Calculations on LiN3 (R-3m) with WC (remark: doubtful: it includes the strain energy of another functional's geometry) yield an E_f of -0.25 eV per atom. In experiments on LiN3 (C2/m), the formation enthalpy is 10.8 kJ/mol (298 K). Calculations on the point defect Si_Sn in Mg2SnGeN4 (Pmn2_1) (1 out of 4) with LDA (remark: doubtful: it includes the strain energy of another functional's geometry) yield a substitutional energy of -2.79 eV.